Computed values

r2SCAN predicts that AgMg₂GaSe₄(101) surface (No. 121) has a surface energy σ of 0.52 J m-2.

r2SCAN+rVV10 predicts that stannite-type silver zinc tin sulfide(112) surface has a surface energy σ of 0.64 J m-2.

r2SCAN+rVV10 gives Cd₂SeS(110) surface (No. 122) a surface energy σ of 0.52 J m-2.

r2SCAN+rVV10 gives chalcopyrite silver aluminum sulfide(211) surface a surface energy σ of 0.81 J m-2.

r2SCAN predicts that Si₇C(311) surface (No. 215) has a surface energy σ of 1.32 J m-2.

r2SCAN predicts that W₄Mo₅(110) surface (No. 139) has a surface energy σ of 3.19 J m-2.

r2SCAN gives TlTiSbO₆(101̄1) surface (No. 149) (remark: may be polar) a surface energy σ of 0.95 J m-2.

r2SCAN predicts that ZrSb(041) surface (No. 63) has a surface energy σ of 1.12 J m-2.

r2SCAN gives the (10-12) surface of Mn5Ga3 (P63/mcm) a surface energy σ of 1.33 J m-2.

r2SCAN gives Ta₂SnC(101̄2) surface (No. 194) a surface energy σ of 1.71 J m-2.

r2SCAN predicts that Mg₂InAsN₄(110) surface (No. 31) has a surface energy σ of 1.49 J m-2.

r2SCAN predicts that Fe₁₃Co₃(111) surface (No. 221) has a surface energy σ of 2.84 J m-2.

r2SCAN gives B-niobium pentoxide(111̄) surface a surface energy σ of 0.90 J m-2.

r2SCAN predicts that Nb₁₀C₇(131) surface (No. 12) has a surface energy σ of 2.43 J m-2.

r2SCAN predicts that Nb₂SbO₆F(110) surface (No. 74) has a surface energy σ of 0.21 J m-2.

r2SCAN+rVV10 predicts that the (0001) surface plane of nevskite (bismuth monoselenide) has a surface energy σ of 0.15 J m-2.

r2SCAN predicts that τ-manganese aluminum(100) surface has a surface energy σ of 1.91 J m-2.

r2SCAN predicts that the (010) surface of CdTiO3 (Pna21) has a surface energy σ of 1.00 J m-2.

r2SCAN gives Pd₂NbAl(111) surface (No. 225) a surface energy σ of 1.69 J m-2.

r2SCAN+rVV10 predicts that the (100) surface of Mg2GeS4 (Pnma) has a surface energy σ of 0.60 J m-2.

r2SCAN predicts that ScNi₄P₃(100) surface (No. 62) has a surface energy σ of 1.46 J m-2.

r2SCAN predicts that Li₄CoTeO₆(221̄) surface (No. 5) (remark: may be polar) has a surface energy σ of 0.99 J m-2.

r2SCAN predicts that Pd₃C(101̄0) surface (No. 167) has a surface energy σ of 1.55 J m-2.

r2SCAN predicts that the (130) surface of Ca4YO(BO3)3 (Cm) has a surface energy σ of 1.08 J m-2.

r2SCAN predicts that YMg₄Pd(010) surface (No. 51) has a surface energy σ of 1.02 J m-2.

r2SCAN gives CuHg₂InS₄(110) surface (No. 31) a surface energy σ of 0.23 J m-2.

r2SCAN predicts that Ba₄RhO₆(001) surface (No. 139) has a surface energy σ of 0.45 J m-2.

r2SCAN predicts that the (101) surface of Sr3GeO5 (I4/mcm) has a surface energy σ of 0.90 J m-2.

r2SCAN predicts that Mg₅Pd₂Ga₅(313̄) surface (No. 12) has a surface energy σ of 0.75 J m-2.

r2SCAN gives Fe₅Ge₂B(310) surface (No. 140) a surface energy σ of 1.59 J m-2.

r2SCAN gives ZnBeTe₂(210) surface (No. 115) a surface energy σ of 0.52 J m-2.

r2SCAN predicts that Al₂GeS(211) surface (No. 122) has a surface energy σ of 0.84 J m-2.